Be1 K2 O2 (P2$_{1}$/c) was studied in r2SCAN, where its electron band mass equals 0.48 m_e. Within r2SCAN+rVV10, C3H6N10O2 (Pc) is found to have an electron band mass of 21.00 m_e. monoclinic barium disilicate was studied in r2SCAN, where its electron band mass equals 0.49 m_e. Within r2SCAN+U, Na2AgNiO4 (P2/m) is found to have an electron band mass of 1.40 m_e. Within r2SCAN, BaF3 (R-3m) is found to have an electron band mass of 21.00 m_e. Within r2SCAN+rVV10, K3 S1 Ta1 Te3 (R3m) is found to have an electron band mass of 1.20 m_e. C$_{12}$H$_{12}$CdCl$_{2}$N$_{4}$ (P-1) was studied in r2SCAN+rVV10, where its electron band mass equals 3.20 m_e. Within r2SCAN+rVV10, weissbergite (thallium antimony sulfide) (P-1) is found to have an electron band mass of 0.72 m_e. C$_{14}$H$_{11}$NO$_{3}$S (P-1) was studied in r2SCAN+rVV10, where its electron band mass equals 8.10 m_e. SnTaNbO6 (Cm) was studied in r2SCAN, where its electron band mass equals 1.20 m_e. Within r2SCAN+rVV10, As5 Ba8 I1 (I-4) is found to have an electron band mass of 0.62 m_e. Within r2SCAN, Al3 Ge2 O14 Sb1 Sr3 (P321) is found to have an electron band mass of 0.45 m_e. FeAsO4 (Imma) was studied in r2SCAN+U, where its electron band mass equals 18.00 m_e. Li4Lu2O5 (Cmmm) was studied in r2SCAN, where its electron band mass equals 0.70 m_e. AcBeThN3 (P21/m) was studied in r2SCAN, where its electron band mass equals 0.56 m_e. Within r2SCAN+rVV10, Cl5 Cu1 Rb2 (I4mm) is found to have an electron band mass of 7.50 m_e.